Calculated properties

| formula | case | functional | remark | ¹⁷O C_Q [MHz] |
|---|---|---|---|---|
| amorphous InGaZnO4 | O atom (bonded to 3 In and 1 Ga; 3.34 Å from the defect) at an O vacancy holding two H (charge 0; as one H on metal and a hydroxyl; the missing O was bonded to 3 In; nearest metals In at 2.0 Å, In at 2.1 Å, In at 2.3 Å, Zn at 3.0 Å and Zn at 3.2 Å) | LAK on r²SCAN geometries | such values missed their lab check; a learned potential made the glass; it may ionize in a larger cell; includes a lasting rearrangement of the glass | 3.06 |